Calculated properties

An O atom (bonded to 3 In and 1 Zn at 1.92 to 2.34 Å) in amorphous In-Ga-Zn-O (In:Ga:Zn = 3:1:1) (pristine structure from quench run 5) was studied in HSE06 on r²SCAN geometries (remark: such values missed their lab check; a learned potential made the glass), where its NQCC C_Q for ¹⁷O equals 1.75 MHz. Within HISS, a Si vacancy near the Al$_{2}$O$_{3}$/4H-SiC(0001) interface (5.9 Å into the 4H-SiC from interface 1, the Si face, (0001), of 4H-SiC against Al2O3, at a site bonded to 4 C, Fermi level at the VBM of 4H-SiC, against Si) (remark: one site in one model; not checked against measurements) is found to have a formation energy for a defect charge of -1 of 10.04 eV, a formation energy for a defect charge of -2 of 12.86 eV, a formation energy for a defect charge of -3 of 15.98 eV and a formation energy for a defect charge of -4 of 19.61 eV. Within HISS, near-interfacial O_i defect in a SiO$_{2}$/Si$_{3}$N$_{4}$ stack (amorphous SiO$_{2}$ layer, 0.5 Å away from interface 2, bonded to 2 silicon atom(s) when the charge is +2 and 2 when it is -2) (remark: one site in one model; includes a wider rearrangement of the stack; its depth differs with its charge; the same calculation in HSE06 missed its lab check) is found to have a Fermi level above the amorphous Si$_{3}$N$_{4}$ VBM at which charge states 0 and -2 have equal formation energy of 2.01 eV. An S atom (in O2S; bonded to 2 O, and to C of the surface) of reacted SO2 (turned into CH3O2S (with CH3 from the slab, on Si)) on α-cristobalite SiO2(101) with 2.4 OSiMe3 and 2.4 OH per nm² (coverage 0.61 per nm²) was studied in PBEsol ΔSCF on r²SCAN+rVV10 geometries (remark: its lab check passed, but had no case like this; one of several forms of this termination; other products may be lower), where its S 2p3/2 BE (vs. E$_{vac}$ of the adsorbate-free surface, one-point calibration to experiment) equals 171.24 eV. Within r²SCAN on r²SCAN+rVV10 geometries, a surface Hf atom (bonded to 3 O, 4 F and H; 2.2 Å below the adsorbate-free surface's top heavy atom) beside intact adsorbed ZnEt2 on fluorinated monoclinic HfO$_{2}$($\bar{1}$11) with a surface F density of 18.3 × 10¹⁴ cm⁻² (θ = 0.76 nm⁻²) (remark: the surface is metastable, as it has a lower form; a bond of the surface opens) is found to have a ground-state Bader charge of Hf of 2.68 e. A pair made of a Sc-on-Mg substitution and a B-on-Mg substitution in MgO (minimum-energy configuration at every charge state) was studied in r²SCAN (remark: the supercell may bias an open shell's anisotropy; not checked against measurements), where its lowest (most negative or least positive) strain derivative of the formation energy among defect orientations, (001) biaxial tension, charge state +1, Fermi level at the valence band maximum equals -91 meV/%, its (dE_f/dε_∥)_max over orientations, (001) biaxial strain, tension positive, q = +1, E$_{F}$ = E$_{VBM}$ equals -71 meV/%, its dE_f/dε for uniaxial stress ∥ [110] (ε > 0 in tension, q = +1, E$_{F}$ = E$_{VBM}$, min. over orientations) equals -75 meV/% and its maximum strain derivative of the defect formation energy over orientations, uniaxial tension along [110], charge state +1, Fermi level at the VBM equals -11 meV/%. Within harmonic transition-state theory on r²SCAN+rVV10//rev-vdW-DF2, CH$_{3}$C(CH)C(CH$_{2}$)CH$_{3}$* → CH$_{3}$C(CH)C(CH)CH$_{3}$* + H* on Al/Ru-terminated RuAl(110) (remark: the same calculation in rev-vdW-DF2 missed its lab check on barriers; the slab's lower magnetic state isn't used) is found to have a log10 k$_{fwd}$ (s⁻¹) at 200 °C of 9.6, a log10 k$_{fwd}$ (s⁻¹) at 300 °C of 10.2, a log10 k$_{fwd}$ (s⁻¹) at 400 °C of 10.6 and a 300 °C reverse rate constant per site at unit coverages, log10(k/s⁻¹) of 5.5. Within optB88-vdW//rev-vdW-DF2, the reaction Ir(cod)(Cp)* → Ir(Cp)* + cod* on Ir(211) precovered with 1.6 (Cp) per nm² (1.82 nm² cell, cod: 1,5-cyclooctadiene) (remark: the same calculation in rev-vdW-DF2 missed its lab check on clean surfaces' barriers; an adsorbate's ring lies on the surface, and has nearly left its metal; the barrier may be far too high, as the path may not begin at the reactant's lowest pose; the path may rise further; only an estimate, as no saddle converged) is found to have an E$_{a}$ from the adsorbed reactant of 2.78 eV. Within binary-encounter-Bethe (BEB) theory on G0W0 levels//ωB97X-D3(BJ), gaseous GeH2I2 (name: diiodogermane) (remark: not checked against measurements) is found to have an electron impact energy at maximum σ$_{ion}$ of 54 eV. the gas-phase dissociative ionization e⁻ + Cu(acac)(NMe3) → Cu(acac) + NMe3⁺ + 2 e⁻ (acac: acetylacetonato) was studied in r²SCAN-D4//ωB97X-D3(BJ) (remark: not checked against measurements), where its thermochemical onset at 0 K equals 8.91 eV. the reaction HfCpCl2* → HfCl2* + (Cp)* on Si-terminated HfSi(210) (axes b < c < a) was studied in harmonic transition-state theory on optB88-vdW//rev-vdW-DF2 (remark: the same calculation in rev-vdW-DF2 missed its lab check on barriers; DFT didn't follow the whole path), where its log10 k$_{fwd}$ (s⁻¹) at 200 °C equals -1.1, its log10 k$_{fwd}$ (s⁻¹) at 300 °C equals 1.5, its log10 k$_{fwd}$ (s⁻¹) at 400 °C equals 3.2 and its 300 °C reverse rate constant per site at unit coverages, log10(k/s⁻¹) equals 8.7. an adlayer of EtCp on Al-terminated NiAl(100) (slab area 1.49 × 10⁻¹⁴ cm² per cell) was studied in RPBE//rev-vdW-DF2 (remark: not checked against measurements), where its average formation energy per adsorbate with respect to CH$_{4}$ and H$_{2}$ gases, 4.7 adsorbates/nm² equals 8.61 eV.